DFT results

ωB97X-D3(BJ) gives the formation of PtH(CH3)2Br(CO)2 from Pt(CH3)2(CO)2 and HBr by gas-phase oxidative addition a q(Pt) (Hirshfeld, reactant 1) of 0.27 e, a length of the reacting Br–H bond in the second reactant of 1.42 Å, a Br-H Mayer BO (reacting bond, reactant 2) of 0.99 and a q(Br) (Hirshfeld, second reactant) of -0.10 e.